Relaxed structures from a DFT study of Si on C's site near the interface of SiO2 on the polar faces of 4H-SiC (model 3)

They can include metastable forms and reference structures, such as a clean host or a free molecule. Learned potentials proposed many of the starting structures, and made any amorphous part.

A periodic cell (C90H8O62Si120, charge +2), relaxed in r2SCAN:
280
Lattice="11.0972 0 0 -0.4268 11.089 0 -0.2774 0.1456 26.3739" pbc="T T T"
C 8.044 0.781 0.632
C 7.143 3.758 0.639
C 4.131 4.494 0.569
C 3.282 7.484 0.562
C 5.518 9.648 0.643
C 0.046 0.045 0.72
C 5.036 1.52 0.657
C 1.965 2.171 0.704
C 10.142 3 0.685
C 1.159 5.213 0.707
C 6.32 6.707 0.721
C 9.309 5.962 0.755
C 0.342 8.168 0.763
C 8.519 8.983 0.776
C 2.424 10.41 0.813
Si 9.777 1.255 1.235
Si 3.719 2.749 1.179
Si 2.871 5.736 1.218
Si 4.2 10.882 1.248
Si 6.751 2.018 1.255
Si 0.73 3.493 1.298
Si 8.86 4.233 1.264
Si 5.858 4.978 1.254
Si -0.098 6.452 1.332
Si 8.039 7.207 1.287
Si 5.021 7.944 1.255
Si 2.036 8.651 1.344
Si 7.181 10.183 1.331
Si 10.235 9.441 1.372
Si 1.624 0.538 1.592
C 6.741 2.006 3.149
C 3.716 2.749 3.113
C 2.88 5.724 3.138
C 9.738 1.27 3.173
C 0.755 3.49 3.199
C 8.874 4.224 3.164
C 5.868 4.974 3.16
C -0.09 6.455 3.224
C 8.03 7.224 3.179
C 5.019 7.948 3.158
C 2.047 8.662 3.239
C 7.175 10.158 3.213
C 4.176 10.885 3.173
C 10.185 9.422 3.258
C 1.618 0.538 3.386
Si 5.434 3.219 3.731
Si 6.308 0.289 3.813
Si 8.446 2.503 3.791
Si 2.465 3.995 3.789
Si 10.576 4.731 3.824
Si 7.616 5.481 3.751
Si 4.574 6.228 3.755
Si 1.615 6.94 3.843
Si 9.734 7.695 3.846
Si 6.732 8.428 3.81
Si 3.749 9.167 3.832
Si 8.886 10.648 3.844
Si 3.347 1.041 3.853
Si 0.316 1.787 3.879
Si 0.774 9.88 3.92
C 5.432 3.2 5.623
C 7.633 5.486 5.641
C 6.307 0.283 5.721
C 8.442 2.508 5.709
C 2.468 3.994 5.711
C 10.585 4.734 5.732
C 4.565 6.237 5.658
C 1.616 6.945 5.748
C 9.728 7.695 5.748
C 6.729 8.422 5.721
C 3.747 9.17 5.741
C 8.876 10.643 5.749
C 3.329 1.038 5.751
C 0.325 1.783 5.77
C 0.77 9.894 5.801
Si 5.892 4.955 6.023
Si 6.731 2.009 6.305
Si 3.736 2.763 6.344
Si 8.878 4.236 6.313
Si 8.019 7.207 6.342
Si 5.026 7.937 6.35
Si 1.613 0.543 6.389
Si 9.719 1.279 6.363
Si 0.764 3.507 6.366
Si 2.887 5.71 6.355
Si -0.093 6.463 6.371
Si 2.05 8.663 6.399
Si 10.154 9.414 6.396
Si 7.164 10.143 6.351
Si 4.174 10.892 6.365
C 6.715 1.984 8.212
C 3.675 2.717 8.247
C 8.913 4.255 8.219
Si 5.818 5.019 8.191
C 8.069 7.264 8.247
C 1.591 0.534 8.292
C 9.716 1.281 8.252
C 0.77 3.512 8.27
C 2.835 5.738 8.265
C -0.101 6.485 8.274
C 4.994 7.976 8.258
C 2.041 8.671 8.298
C 10.165 9.434 8.296
C 7.158 10.133 8.252
C 4.152 10.902 8.258
Si 10.996 0.051 8.94
Si 8.029 0.747 8.873
Si 4.983 1.53 8.893
Si 2.009 2.236 8.931
Si 10.185 2.984 8.887
Si 7.363 3.56 8.928
Si 1.144 5.247 8.929
Si 9.307 6 8.904
Si 3.305 7.437 8.95
Si 8.489 8.949 8.934
Si 5.436 9.693 8.899
Si 2.453 10.396 8.926
Si 3.912 4.389 9.02
Si 6.404 6.953 8.992
Si 0.336 8.201 8.955
C 7.993 0.774 10.74
C 7.174 3.743 10.735
C 4.977 1.544 10.775
C 2.029 2.284 10.841
C 10.142 2.999 10.761
C 1.159 5.25 10.83
C 9.307 5.998 10.788
C 6.328 6.768 10.831
C 8.457 8.919 10.848
C 5.432 9.664 10.784
C 2.445 10.41 10.822
C 10.973 0.072 10.85
C 4.088 4.478 10.871
C 3.294 7.433 10.86
C 0.33 8.218 10.878
Si 6.699 2.004 11.326
Si 5.848 5.007 11.328
Si 0.733 3.523 11.443
Si 8.894 4.268 11.356
Si 7.144 10.142 11.416
Si 4.152 10.897 11.423
Si 1.593 0.56 11.469
Si 9.657 1.299 11.453
Si 3.731 2.767 11.538
Si 2.838 5.719 11.545
Si -0.094 6.496 11.498
Si 8.034 7.186 11.506
Si 5.001 7.947 11.453
Si 2.04 8.706 11.523
Si 10.146 9.449 11.546
C 6.704 2.006 13.123
C 5.848 4.998 13.14
C 8.899 4.267 13.163
C 1.594 0.597 13.345
C 0.699 3.529 13.315
C 5.013 7.899 13.31
C 7.13 10.12 13.283
C 4.177 10.893 13.3
C 9.601 1.311 13.369
C -0.07 6.502 13.411
C 8.028 7.127 13.416
C 3.778 2.784 13.495
C 2.849 5.69 13.485
C 2.07 8.735 13.454
C 10.145 9.474 13.5
Si 6.309 0.337 13.807
Si 0.228 1.805 13.872
Si 8.274 2.666 13.892
Si 5.635 3.311 13.926
Si 10.508 4.775 13.925
Si 7.528 5.279 13.919
Si 4.623 6.153 13.909
Si 6.729 8.368 13.892
Si 3.345 1.028 13.963
Si 3.838 9.177 14.012
Si 8.767 10.672 14.029
Si 2.371 3.922 14.093
Si 1.638 7.016 14.085
Si 9.716 7.702 14.067
Si 0.793 10.005 14.102
C 7.151 3.743 15.135
O 6.436 0.565 15.414
O 0.068 1.872 15.478
O 10.191 4.836 15.541
O 4.874 5.943 15.505
H 9.722 7.678 15.547
O 6.688 8.276 15.511
O 3.405 0.84 15.576
O 4.211 9.167 15.634
O 2.023 3.636 15.71
O 1.755 7.227 15.709
O 0.991 10.252 15.739
O 8.443 10.688 15.654
H 7.154 3.74 16.22
Si 5.532 8.767 16.544
Si 7.1 11.119 16.49
Si 2.379 0.166 16.636
Si 0.982 2.646 16.564
Si 10.491 4.888 17.137
Si 4.708 6.053 17.11
Si 1.855 6.758 17.264
O 6.286 9.973 17.316
O 1.678 1.444 17.368
O 7.909 1.232 17.471
O -0.039 3.425 17.54
O 0.587 5.859 17.512
O 3.168 5.866 17.488
O 5.189 7.547 17.54
O 5.518 4.875 17.826
O 2.711 10.522 17.834
O 9.299 5.516 18.03
O 1.825 7.849 18.448
Si 7.609 1.683 18.977
O 7.047 3.194 19.027
Si 5.728 4.104 19.235
O 10.496 7.655 19.431
Si 9.611 6.279 19.46
Si 2.579 10.528 19.453
O 4.471 3.166 19.631
O 6.544 0.684 19.694
Si 0.895 8.223 19.739
O 9.011 1.621 19.781
O 3.836 9.615 19.927
O 1.152 9.831 19.859
O 8.165 6.68 20.03
O 3.07 0.936 20.077
O 10.415 5.167 20.343
O 5.974 5.213 20.38
O 5.869 7.868 20.516
Si 3.859 2.175 20.771
Si 6.762 6.557 20.808
Si 4.775 8.935 21.052
O 1.337 7.616 21.184
Si 6.293 0.596 21.308
Si 9.067 1.695 21.388
O 5.045 1.547 21.682
O 2.932 3.043 21.762
O 9.41 3.192 21.845
Si 10.358 4.495 21.812
O 5.585 10.157 21.765
O 10.156 0.666 21.985
O 7.627 1.216 21.99
O 2.8 5.697 22.087
O 3.804 8.133 22.057
Si 2.462 7.27 22.293
O 0.696 4.138 22.435
O 7.105 6.41 22.39
Si 2.296 4.251 22.611
O 9.656 5.581 22.762
O 8.744 9.634 23.224
Si 8.272 6.009 23.421
Si 9.519 11.047 23.409
O 2.011 7.585 23.861
O -0.111 10.984 24.09
O 2.704 4.192 24.201
O 8.685 7.281 24.317
O 9.062 0.825 24.447
Si 8.07 8.742 24.392
O 7.792 4.916 24.487
O 6.463 8.615 24.506
O 7.165 2.428 24.633
O 5.291 4.127 24.575
O 5.974 11.105 24.634
O 4.101 6.411 24.739
O 3.964 9.118 24.669
Si 3.179 7.731 25.019
Si 7.615 0.986 25.145
Si 3.93 4.825 25.067
Si 6.772 3.875 25.151
Si 5.396 9.677 25.152
Si 0.825 0.375 25.528
O 1.371 1.952 25.675
O 8.553 9.454 25.761
O 1.763 10.552 25.772
H 4.766 1.639 25.932
H 9.908 3.159 25.96
H 0.823 5.349 25.982
H 9.075 6.129 26.04
H 6.058 6.851 25.999
H 0.064 8.324 26.038

A periodic cell (C90H8O62Si120, charge +3, net moment 1 μB), relaxed in r2SCAN:
280
Lattice="11.0972 0 0 -0.4268 11.089 0 -0.2774 0.1456 26.3739" pbc="T T T"
C 8.043 0.779 0.629
C 5.043 1.525 0.649
C 7.148 3.758 0.634
C 4.136 4.5 0.564
C 3.284 7.496 0.555
C 5.52 9.648 0.639
C 0.038 0.037 0.716
C 1.984 2.141 0.675
C 10.146 2.992 0.682
C 1.168 5.2 0.7
C 9.311 5.959 0.749
C 6.321 6.707 0.715
C 0.342 8.166 0.751
C 8.514 8.978 0.767
C 2.433 10.437 0.78
Si 9.761 1.253 1.242
Si 3.737 2.76 1.179
Si 2.875 5.738 1.22
Si 4.22 10.887 1.249
Si 6.758 2.022 1.252
Si 0.716 3.494 1.311
Si 8.858 4.234 1.265
Si 5.864 4.979 1.252
Si -0.101 6.444 1.332
Si 8.037 7.204 1.284
Si 5.025 7.946 1.254
Si 2.025 8.64 1.347
Si 7.182 10.181 1.33
Si 10.22 9.427 1.375
Si 1.588 0.526 1.608
C 6.742 2.005 3.145
C 3.715 2.748 3.106
C 2.881 5.725 3.134
C 9.737 1.266 3.171
C 0.759 3.483 3.196
C 8.876 4.222 3.162
C 5.869 4.973 3.156
C -0.088 6.453 3.219
C 8.03 7.222 3.174
C 5.019 7.947 3.155
C 2.046 8.669 3.229
C 7.174 10.156 3.211
C 4.175 10.886 3.167
C 10.183 9.419 3.254
C 1.615 0.535 3.388
Si 5.437 3.219 3.729
Si 6.31 0.289 3.813
Si 8.444 2.502 3.794
Si 2.47 3.996 3.79
Si 10.574 4.731 3.826
Si 7.616 5.48 3.751
Si 4.577 6.226 3.754
Si 1.616 6.938 3.842
Si 9.732 7.691 3.847
Si 6.733 8.426 3.81
Si 3.754 9.167 3.831
Si 8.883 10.644 3.847
Si 3.35 1.041 3.852
Si 0.31 1.785 3.887
Si 0.768 9.875 3.927
C 5.431 3.198 5.619
C 7.633 5.484 5.639
C 6.307 0.282 5.718
C 3.328 1.036 5.747
C 8.442 2.507 5.707
C 2.468 3.993 5.707
C 10.586 4.733 5.729
C 4.567 6.235 5.654
C 1.618 6.946 5.744
C 9.729 7.694 5.746
C 6.73 8.42 5.719
C 3.747 9.168 5.737
C 8.876 10.642 5.748
C 0.325 1.781 5.771
C 0.769 9.892 5.801
Si 5.892 4.954 6.023
Si 6.73 2.009 6.303
Si 3.735 2.762 6.344
Si 8.878 4.236 6.311
Si 8.019 7.206 6.342
Si 5.026 7.934 6.348
Si 1.612 0.542 6.392
Si 9.717 1.277 6.365
Si 0.764 3.507 6.367
Si 2.889 5.709 6.354
Si -0.092 6.463 6.371
Si 2.051 8.662 6.4
Si 10.153 9.412 6.399
Si 7.163 10.142 6.351
Si 4.174 10.891 6.365
C 6.71 1.991 8.21
C 3.672 2.713 8.245
C 8.91 4.258 8.217
Si 5.813 5.02 8.192
C 8.072 7.265 8.246
C 1.59 0.532 8.291
C 9.715 1.28 8.251
C 0.769 3.512 8.268
C 2.838 5.735 8.263
C -0.098 6.485 8.271
C 4.996 7.967 8.256
C 2.042 8.668 8.297
C 10.166 9.433 8.295
C 7.158 10.134 8.251
C 4.153 10.898 8.256
Si 10.996 0.05 8.942
Si 8.03 0.746 8.876
Si 4.981 1.527 8.895
Si 2.007 2.232 8.933
Si 10.186 2.981 8.889
Si 7.374 3.553 8.934
Si 1.145 5.245 8.931
Si 9.311 6.002 8.906
Si 8.491 8.95 8.937
Si 5.438 9.689 8.901
Si 2.452 10.393 8.928
Si 3.909 4.382 9.025
Si 6.413 6.953 8.998
Si 3.306 7.434 8.953
Si 0.338 8.201 8.958
C 7.991 0.775 10.739
C 7.171 3.745 10.731
C 4.974 1.544 10.774
C 2.026 2.284 10.841
C 10.139 3 10.76
C 1.158 5.25 10.83
C 9.307 6.001 10.787
C 6.329 6.769 10.832
C 8.457 8.92 10.848
C 5.43 9.663 10.783
C 2.443 10.41 10.822
C 10.971 0.073 10.85
C 4.086 4.476 10.872
C 3.293 7.432 10.86
C 0.33 8.219 10.878
Si 6.693 2.003 11.328
Si 5.842 5.01 11.334
Si 0.731 3.525 11.447
Si 8.895 4.273 11.359
Si 7.142 10.142 11.42
Si 4.149 10.896 11.426
Si 1.591 0.56 11.472
Si 9.655 1.3 11.458
Si 3.728 2.767 11.544
Si 2.837 5.72 11.55
Si -0.094 6.498 11.503
Si 8.034 7.188 11.512
Si 4.998 7.948 11.457
Si 2.039 8.706 11.527
Si 10.146 9.45 11.55
C 6.702 2.009 13.123
C 5.847 4.999 13.142
C 8.897 4.268 13.163
C 1.593 0.598 13.346
C 0.697 3.529 13.316
C 5.012 7.898 13.311
C 7.129 10.121 13.283
C 4.176 10.894 13.3
C 9.599 1.311 13.37
C -0.071 6.503 13.412
C 8.028 7.128 13.419
C 3.776 2.784 13.496
C 2.848 5.69 13.485
C 2.069 8.736 13.454
C 10.145 9.474 13.501
Si 6.307 0.338 13.81
Si 0.226 1.806 13.876
Si 8.271 2.667 13.895
Si 5.632 3.311 13.931
Si 10.507 4.777 13.93
Si 7.527 5.281 13.925
Si 4.62 6.154 13.915
Si 6.727 8.37 13.898
Si 3.343 1.028 13.967
Si 3.836 9.178 14.017
Si 8.766 10.673 14.033
Si 2.368 3.923 14.098
Si 1.638 7.018 14.088
Si 9.716 7.703 14.072
Si 0.793 10.006 14.107
C 7.149 3.745 15.137
O 6.438 0.57 15.413
O 0.065 1.874 15.48
O 10.183 4.835 15.541
O 4.873 5.943 15.508
O 6.685 8.276 15.514
O 3.404 0.84 15.578
H 9.721 7.68 15.552
O 4.211 9.17 15.635
O 2.02 3.636 15.711
O 1.759 7.231 15.709
O 0.991 10.253 15.741
O 8.441 10.687 15.655
H 7.152 3.74 16.222
Si 5.529 8.768 16.549
Si 7.1 11.121 16.493
Si 2.378 0.167 16.641
Si 0.979 2.647 16.569
Si 10.486 4.89 17.138
Si 4.705 6.053 17.115
Si 1.853 6.76 17.265
O 6.283 9.977 17.317
O 1.676 1.445 17.37
O 7.91 1.235 17.47
O -0.041 3.429 17.541
O 0.58 5.866 17.505
O 3.164 5.864 17.489
O 5.183 7.549 17.542
O 5.518 4.877 17.829
O 2.712 10.523 17.838
O 9.294 5.518 18.031
O 1.824 7.852 18.447
Si 7.612 1.687 18.976
O 7.047 3.196 19.029
Si 5.728 4.106 19.237
O 10.495 7.657 19.432
Si 9.61 6.282 19.459
Si 2.579 10.529 19.457
O 4.471 3.168 19.634
O 6.551 0.684 19.697
Si 0.893 8.226 19.736
O 9.015 1.629 19.779
O 3.836 9.614 19.93
O 1.152 9.833 19.864
O 8.166 6.681 20.036
O 3.074 0.935 20.085
O 10.416 5.169 20.342
O 5.973 5.213 20.385
O 5.867 7.869 20.52
Si 3.865 2.175 20.773
Si 6.761 6.557 20.808
Si 4.777 8.937 21.054
O 1.337 7.614 21.182
Si 6.299 0.596 21.308
Si 9.071 1.7 21.383
O 5.055 1.551 21.685
O 2.938 3.04 21.771
Si 10.361 4.497 21.808
O 5.587 10.158 21.771
O 9.415 3.193 21.852
O 10.165 0.671 21.983
O 7.638 1.208 21.995
O 2.808 5.698 22.093
O 3.805 8.139 22.066
Si 2.464 7.272 22.284
O 0.698 4.141 22.438
O 7.105 6.413 22.393
Si 2.298 4.252 22.606
O 9.663 5.583 22.765
O 8.731 9.633 23.217
Si 8.276 6.01 23.415
Si 9.509 11.043 23.393
O 2.011 7.585 23.86
O -0.117 10.964 24.088
O 2.701 4.195 24.205
O 8.685 7.281 24.32
Si 8.064 8.738 24.385
O 9.077 0.821 24.454
O 7.799 4.92 24.489
O 6.457 8.612 24.508
O 7.176 2.429 24.631
O 5.293 4.123 24.574
O 5.977 11.108 24.633
O 4.111 6.415 24.742
O 3.954 9.132 24.675
Si 3.184 7.731 25.004
Si 7.622 0.986 25.137
Si 6.779 3.878 25.142
Si 3.934 4.827 25.055
Si 5.395 9.681 25.144
Si 0.781 0.366 25.525
O 1.404 1.935 25.689
O 8.55 9.454 25.756
O 1.787 10.623 25.782
H 4.775 1.643 25.923
H 9.906 3.157 25.957
H 0.827 5.336 25.975
H 9.074 6.127 26.033
H 6.058 6.853 25.993
H 0.057 8.316 26.026

A periodic cell (C90H8O62Si120, charge +4), relaxed in r2SCAN:
280
Lattice="11.0972 0 0 -0.4268 11.089 0 -0.2774 0.1456 26.3739" pbc="T T T"
C 8.043 0.78 0.625
C 5.045 1.53 0.644
C 7.15 3.76 0.63
C 4.138 4.506 0.561
C 3.287 7.503 0.551
C 5.522 9.651 0.635
C 0.038 0.035 0.709
C 1.992 2.127 0.66
C 10.151 2.99 0.678
C 1.173 5.2 0.695
C 9.314 5.959 0.743
C 6.321 6.71 0.711
C 0.343 8.166 0.744
C 8.515 8.976 0.755
C 2.44 10.444 0.762
Si 9.754 1.254 1.243
Si 3.742 2.77 1.181
Si 2.877 5.746 1.223
Si 4.224 10.896 1.25
Si 6.759 2.028 1.251
Si 0.709 3.506 1.316
Si 8.854 4.239 1.266
Si 5.864 4.984 1.251
Si -0.104 6.446 1.332
Si 8.034 7.207 1.281
Si 5.025 7.953 1.253
Si 2.02 8.641 1.349
Si 7.18 10.185 1.328
Si 10.215 9.427 1.374
Si 1.574 0.527 1.611
C 6.744 2.005 3.144
C 3.716 2.749 3.105
C 2.884 5.727 3.134
C 9.74 1.265 3.169
C 0.764 3.481 3.192
C 8.88 4.22 3.161
C 5.872 4.974 3.155
C -0.085 6.453 3.215
C 8.032 7.221 3.17
C 5.021 7.946 3.153
C 2.047 8.672 3.225
C 10.184 9.419 3.249
C 7.177 10.155 3.207
C 4.177 10.887 3.165
C 1.618 0.533 3.386
Si 5.44 3.221 3.732
Si 6.312 0.289 3.814
Si 8.444 2.502 3.797
Si 2.473 3.999 3.796
Si 10.574 4.733 3.829
Si 7.616 5.481 3.752
Si 4.581 6.228 3.756
Si 1.617 6.939 3.845
Si 9.731 7.691 3.848
Si 6.733 8.427 3.811
Si 3.755 9.169 3.832
Si 8.881 10.644 3.85
Si 3.353 1.042 3.854
Si 0.308 1.785 3.891
Si 0.767 9.874 3.931
C 5.432 3.197 5.624
C 7.635 5.481 5.641
C 6.308 0.28 5.716
C 3.329 1.036 5.745
C 8.443 2.504 5.707
C 2.469 3.993 5.707
C 10.589 4.732 5.727
C 4.57 6.231 5.659
C 1.619 6.946 5.742
C 9.73 7.693 5.744
C 6.731 8.419 5.717
C 3.747 9.168 5.735
C 8.877 10.64 5.747
C 0.326 1.781 5.769
C 0.769 9.891 5.8
Si 5.895 4.954 6.021
Si 6.732 2.004 6.306
Si 3.734 2.76 6.348
Si 8.881 4.233 6.313
Si 8.021 7.206 6.344
Si 5.027 7.936 6.349
Si 1.614 0.541 6.395
Si 9.719 1.275 6.368
Si 0.767 3.506 6.37
Si 2.889 5.709 6.357
Si -0.089 6.463 6.373
Si 2.052 8.662 6.403
Si 10.154 9.411 6.402
Si 7.164 10.14 6.352
Si 4.175 10.89 6.366
C 6.713 1.983 8.209
C 3.673 2.713 8.245
C 8.915 4.254 8.216
Si 5.817 5.016 8.2
C 8.072 7.262 8.245
C 1.591 0.531 8.29
C 9.717 1.277 8.251
C 0.771 3.51 8.268
C 2.837 5.734 8.263
C -0.098 6.483 8.27
C 4.995 7.97 8.255
C 2.042 8.667 8.296
C 10.166 9.431 8.295
C 7.159 10.13 8.25
C 4.153 10.898 8.255
Si 8.031 0.741 8.876
Si 4.981 1.525 8.895
Si 2.008 2.231 8.935
Si 10.189 2.979 8.89
Si 7.377 3.546 8.928
Si 1.144 5.244 8.932
Si 9.311 6 8.906
Si 8.492 8.948 8.938
Si 5.436 9.69 8.901
Si 2.453 10.392 8.929
Si 10.57 11.136 8.944
Si 3.906 4.383 9.025
Si 6.409 6.957 8.993
Si 3.305 7.434 8.953
Si 0.338 8.199 8.959
C 7.99 0.773 10.739
C 7.169 3.745 10.726
C 4.972 1.542 10.773
C 2.025 2.283 10.84
C 10.138 2.998 10.759
C 1.157 5.249 10.829
C 9.307 6 10.786
C 6.327 6.767 10.828
C 8.456 8.919 10.848
C 5.429 9.662 10.782
C 2.442 10.409 10.821
C 10.97 0.071 10.85
C 4.085 4.475 10.871
C 3.291 7.431 10.859
C 0.329 8.218 10.877
Si 6.691 2.001 11.326
Si 5.84 5.009 11.335
Si 0.73 3.525 11.449
Si 8.894 4.273 11.357
Si 7.14 10.14 11.421
Si 4.147 10.895 11.427
Si 1.59 0.559 11.474
Si 9.654 1.298 11.46
Si 3.727 2.766 11.546
Si -0.094 6.497 11.505
Si 8.033 7.187 11.513
Si 4.994 7.947 11.457
Si 2.037 8.706 11.528
Si 2.835 5.72 11.551
Si 10.145 9.449 11.553
C 6.701 2.008 13.121
C 5.848 4.997 13.142
C 8.897 4.266 13.16
C 1.592 0.597 13.346
C 0.696 3.528 13.315
C 5.012 7.894 13.309
C 7.128 10.117 13.283
C 4.175 10.892 13.299
C 9.598 1.309 13.37
C -0.071 6.502 13.413
C 8.028 7.125 13.419
C 3.776 2.782 13.495
C 2.847 5.688 13.483
C 2.069 8.735 13.451
C 10.145 9.473 13.501
Si 6.306 0.337 13.813
Si 0.224 1.807 13.882
Si 8.267 2.669 13.9
Si 5.63 3.311 13.935
Si 10.504 4.776 13.935
Si 7.524 5.28 13.93
Si 4.618 6.152 13.92
Si 6.725 8.368 13.902
Si 3.341 1.028 13.972
Si 3.835 9.178 14.02
Si 8.763 10.672 14.039
Si 2.367 3.923 14.102
Si 1.638 7.019 14.092
Si 9.714 7.702 14.077
Si 0.792 10.007 14.112
C 7.146 3.745 15.139
O 6.441 0.573 15.413
O 0.062 1.877 15.483
O 10.172 4.829 15.541
O 4.871 5.938 15.51
O 6.683 8.271 15.516
O 3.405 0.837 15.58
H 9.72 7.678 15.556
O 4.212 9.17 15.633
O 2.019 3.635 15.711
O 1.769 7.237 15.707
O 0.992 10.253 15.742
O 8.439 10.684 15.657
H 7.148 3.74 16.225
Si 7.099 11.121 16.498
Si 2.379 0.166 16.647
Si 0.979 2.648 16.574
Si 5.527 8.765 16.553
Si 10.48 4.892 17.14
Si 4.7 6.049 17.119
Si 1.852 6.761 17.266
O 6.281 9.976 17.317
O 1.676 1.446 17.371
O 7.909 1.237 17.469
O -0.038 3.434 17.544
O 0.569 5.879 17.487
O 3.158 5.857 17.486
O 5.176 7.546 17.543
O 5.515 4.875 17.832
O 2.713 10.522 17.841
O 9.289 5.516 18.034
O 1.826 7.851 18.448
Si 7.611 1.688 18.976
O 7.045 3.195 19.031
Si 5.726 4.104 19.241
O 10.493 7.658 19.429
Si 9.607 6.284 19.46
Si 2.578 10.529 19.461
O 4.468 3.168 19.64
O 6.555 0.681 19.699
Si 0.89 8.227 19.734
O 9.016 1.633 19.778
O 3.834 9.614 19.935
O 1.15 9.833 19.865
O 8.165 6.685 20.039
O 3.073 0.934 20.09
O 10.413 5.172 20.344
O 5.973 5.212 20.389
O 5.863 7.868 20.522
Si 3.867 2.172 20.777
Si 6.759 6.559 20.807
Si 4.775 8.938 21.056
O 1.334 7.612 21.18
Si 6.301 0.593 21.309
Si 9.07 1.704 21.381
O 5.059 1.55 21.688
O 2.942 3.035 21.782
Si 10.36 4.498 21.808
O 5.587 10.156 21.777
O 9.409 3.197 21.857
O 10.172 0.68 21.98
O 7.644 1.2 21.999
O 2.809 5.698 22.098
O 3.803 8.14 22.073
Si 2.462 7.271 22.277
O 0.697 4.138 22.439
O 7.105 6.418 22.395
Si 2.295 4.25 22.603
O 9.668 5.582 22.773
O 8.727 9.636 23.211
Si 8.278 6.014 23.41
Si 9.508 11.043 23.381
O 2.009 7.584 23.86
O -0.116 10.953 24.082
O 2.694 4.199 24.209
O 8.687 7.283 24.322
Si 8.062 8.738 24.375
O 9.088 0.816 24.46
O 7.795 4.934 24.496
O 6.455 8.615 24.509
O 7.19 2.436 24.63
O 5.29 4.117 24.577
O 5.978 11.115 24.632
O 4.117 6.419 24.746
O 3.949 9.141 24.677
Si 3.932 4.83 25.046
Si 3.186 7.734 24.991
Si 7.627 0.99 25.127
Si 6.78 3.882 25.133
Si 5.394 9.688 25.133
Si 0.776 0.357 25.514
O 1.421 1.926 25.693
O 8.549 9.454 25.752
O 1.8 10.641 25.778
H 4.778 1.649 25.918
H 9.906 3.161 25.953
H 0.833 5.333 25.97
H 9.071 6.13 26.027
H 6.055 6.857 25.989
H 0.057 8.315 26.019
